Calculated properties

hexagonal tantalum mononitride in P6̄m2, vacancy-assisted rhodium migration, occupying the N lattice site, associated with a missing N atom by RPBE on r²SCAN geometries (remark: not checked against measurements) → solute-vacancy binding energy (positive if they attract) 1.06 eV